Computed values

According to r2SCAN, the cadmium magnesium platinum antimonide CdMgPtSb [F-43m, cubic] has a formation enthalpy of -0.11 eV/atom. At the TASK level, the magnesium zinc oxide Mg<sub>3</sub>Zn<sub>4</sub>O<sub>7</sub> [R3m, rhombohedral] shows a theoretical energy gap of 2.68 eV. According to PET-MAD-S 1.6 (machine-learned potential), CaF<sub>4</sub>Ge [Amm2, orthorhombic] has a compression modulus of 67 GPa. According to PBEsol+DMFT, HfNbRuZn intermetallic [I4/mmm, tetragonal] has a largest long-lived d-shell local moment in the paramagnetic state of 0.193 μ_B, a largest unscreened (instantaneous) d-shell local moment of 1.778 μ_B and a quasiparticle mass enhancement factor m*/m<sub>b</sub> of 1.146. According to optB88-vdW, Ta3VMo2 [P4/mmm] has a cell volume per atom of 16.5 Å³ per atom. According to PBEsol, GeMgTe<sub>2</sub> [R-3m, rhombohedral] (remark: without LO-TO splitting) has a highest phonon wavenumber at q = 0 (without LO–TO splitting) of 211 cm^-1. At the r2SCAN level, Mo<sub>2</sub>IrNi intermetallic [I4/mmm, tetragonal] shows a phonon contribution to the basal-plane electrical resistivity at 300 K of 22.20 uOhm cm, a phonon contribution to the c-axis resistivity at 300 K of 57.27 uOhm cm, an electron-phonon coupling constant λ of 1.132 and a mean free path of electrons at 300 K of 5.485 nm. According to r2SCAN+rVV10, Ge<sub>3</sub>S<sub>5</sub>Se [Cm, monoclinic] has a lattice parameter a of 13.33 Å, a b-axis lattice constant of 3.446 Å, a cell length c of 8.425 Å, a theoretical density of 4.136 g/cm3, an average distance from each atom to its closest neighbor of 2.413 Å and an angle β between the conventional lattice vectors a and c of 108.5 °. According to r2SCAN, Cd<sub>2</sub>PbSe<sub>2</sub>Te<sub>2</sub>Zn [Cm, monoclinic] has an average electronic part of the relative permittivity of 8.188 and a long-wavelength refractive index n<sub>∞</sub> averaged over polarisation directions of 2.861. At the PET-OMat-S (machine-learned potential) level, InAl5N6 [P3m1] shows a formation enthalpy of -1.15 eV/atom. At the SevenNet-0 (machine-learned potential) level, RuAl<sub>3</sub> intermetallic [Pm-3n, cubic] shows a cell volume per atom of 14.6 Å³ per atom. According to SCAN, CCoN<sub>2</sub> [P6<sub>3</sub>/mmc, hexagonal] has an electronic DOS in a window of about ±0.2 eV centered on the Fermi energy of 0.326 states/eV per atom. At the r2SCAN level, GeLi<sub>2</sub>Se<sub>2</sub>Te [Imm2, orthorhombic] (+1.5% equibiaxial strain in (001)) shows a strain energy E<sub>s</sub> of 1.607 meV atom⁻¹ and a mean in-plane stress (negative in compression) of 0.657 GPa. According to r2SCAN, YScAg<sub>4</sub> intermetallic [C2/m, monoclinic] (+1.5% biaxial (010) strain at constant perpendicular cell length) has an electronic DOS in a window of about ±0.2 eV centered on the Fermi energy of 0.394 states/eV per atom, a strain energy E<sub>s</sub> of 5.423 meV atom⁻¹ and a mean in-plane stress (negative in compression) of 2.797 GPa. According to HSE06, FePtNi intermetallic [I4mm, tetragonal] (remark: doubtful: it relaxed to a cell whose proportions differ from the given one's by over 8%) has a cell volume per atom of 13.1 Å³ per atom. At the MACE-MPA-0 (machine-learned potential) level, the lead aluminum zirconium oxide PbAl<sub>2</sub>ZrO<sub>6</sub> [P-3m1, trigonal] shows an arithmetic mean of the Voigt and Reuss shear moduli of 49.81 GPa, an E<sub>VRH</sub> of 133.1 GPa, a C<sub>11</sub> of 159.3 GPa, a C<sub>12</sub> of 97.84 GPa, a C<sub>13</sub> of 123.1 GPa and a C<sub>33</sub> of 266.3 GPa. According to vdW-DF3-opt2, the beryllium mercury sulfide BeHgS<sub>2</sub> [P-4m2, tetragonal] has a cell volume per atom of 19.4 Å³ per atom. At the SG4 level, BaSrMgAs2 [Cmc21] shows an effective mass of electrons of 0.31 m_e. According to mBEEF, Pb2GeSSe2 [Imm2] has a theoretical lowest direct bandgap of 0.703 eV. At the MACE-MPA-0 (machine-learned potential) level, the indium gold antimonide In<sub>3</sub>AuSb<sub>4</sub> [I-42m, tetragonal] shows a lowest ω<sub>opt</sub>(Γ) (< 0 if imaginary) of 40.84 cm^-1. According to PET-OMAD-S+D3(BJ) (machine-learned potential), Hf<sub>2</sub>S<sub>5</sub>SeTi [Cm, monoclinic] (remark: without LO-TO splitting) has a highest phonon wavenumber at q = 0 (without LO–TO splitting) of 341 cm^-1. According to LDA, Au2Sn [P4/nmm] has a formation enthalpy of -0.11 eV/atom. According to PBEsol, the tantalum molybdenum nitride Ta<sub>5</sub>MoN<sub>6</sub> [P-62m, hexagonal] has a lowest ω<sub>opt</sub>(Γ) (< 0 if imaginary) of 150.7 cm^-1, a phonon contribution to the basal-plane electrical resistivity at 300 K of 24.95 uOhm cm, a phonon contribution to the c-axis resistivity at 300 K of 27.51 uOhm cm, an electron-phonon coupling constant λ of 0.296 and a mean free path of electrons at 300 K of 9.958 nm. According to optB88-vdW, the scandium niobium boride ScNb<sub>2</sub>B<sub>4</sub> [Immm, orthorhombic] has a cell volume per atom of 10.8 Å³ per atom.